First-principles data

According to SevenNet-0 (machine-learned potential), Co3W3GeSi2 (P-62m) has a bulk modulus B0 of 234 GPa.